Calculated properties

At the rev-vdW-DF2//r²SCAN+rVV10 level, the reaction Mo(NMe2)4 → C8H23MoN4* + H* (by C-H scission; Mo(NMe2)4 = tetrakis(dimethylamido)molybdenum) on bare (111) face of copper (slab cell with a surface area of 0.88 nm²) (remark: r2SCAN+rVV10 missed its lab check on barriers; crowded by its periodic images) shows an activation energy from the adsorbed state of 0.74 eV and an ETS − E(separated reactants) of -0.46 eV.
According to LAK on r²SCAN geometries, an O atom (bonded to 1 Ga and 2 Zn; 2.70 Å from the defect) at interstitial H (charge -1; as H on metal; nearest metals Zn at 1.6 Å, Zn at 1.7 Å, Zn at 2.4 Å, Zn at 2.8 Å and Ga at 3.5 Å) in amorphous Ga-Zn mixed oxide with a molar Ga-to-Zn ratio of 2:1 (remark: such values missed their lab check; a learned potential made the glass; usually not the lowest form at this charge; includes a lasting rearrangement of the glass; the sign means little, as η is near 1) has a ¹⁷O QCC (C_Q) of -3.28 MHz.
At the r2SCAN level, an O atom (bonded to 1 In, 1 Ga and 1 Zn; 2.87 Å from the defect) at interstitial H (charge -1; as a hydroxyl; nearest metals Zn at 2.2 Å, Zn at 2.3 Å, In at 2.5 Å, Zn at 2.7 Å and Zn at 2.9 Å) in amorphous In-Ga-Zn oxide (In:Ga:Zn = 1:1:4) (remark: not checked against measurements; a learned potential made the glass; metals trap two of the electrons, and in HSE06 such forms are almost never as stable as charge +1; includes a lasting rearrangement of the glass; without the cell's charged background, about 0.2 eV higher per unit of positive charge; with the core hole its sign may differ) shows an O 1s binding energy shift in the initial-state approximation, relative to the O mean in the pristine film of -0.57 eV and an initial-state chemical shift of the O 1s XPS binding energy from the same atom's defect-free value of -0.12 eV.
According to optB88-vdW//rev-vdW-DF2, CN* decomposition to C* and N* over carbon-covered Ir(111) (3.9 C adatoms per nm²) (lateral cell area: 1.03 nm²) (remark: not checked against measurements; the search may have missed a lower arrangement of the layer) has a ΔEr (each adsorbed species calculated separately) of 0.68 eV.